Simulation summary

hydroxylated bixbyite In2O3(111), with 3.4 bridging OH per nm², surface In atom (bonded to 4 O, and to 2 F of the adsorbate; 1.7 Å below the adsorbate-free surface's top heavy atom) beside reacted MoF6 (split into F5MoO (with O from the slab, on In) and F (on In)), coverage 0.56 per nm² by r2SCAN ΔSCF on r2SCAN+rVV10 geometries (remark: its lab check passed, but had no case like this; its calibration, in a metal, may not carry over; other products may be lower) => In 3d5/2 binding energy (referenced to the vacuum level of the adsorbate-free surface, calibrated to one measured line) 448.93 eV